First-principles data

With HSE06 ΔSCF on r2SCAN geometries, we obtain for the nearest metal to an H on metal at an O vacancy holding two H (charge +2) in amorphous InGaZnO₄ with a low mass density of 5.53 g cm⁻³ (remark: not checked against measurements; a learned potential made the glass; without the cell's charged background, about 0.2 eV higher per unit of positive charge; some sites include a lasting rearrangement of the glass) a Ga 2p XPS binding-energy shift from the element's average in the defect-free film (mean over 4 Ga-occupied sites) of 0.26 eV, a lowest Ga 2p chemical shift from the mean gallium binding energy in the defect-free film (4 sites where the atom is gallium) of -0.01 eV and a XPS binding-energy shift of Ga 2p from the gallium average in the defect-free film (highest value among 4 sites where the probed atom is Ga) of 0.60 eV.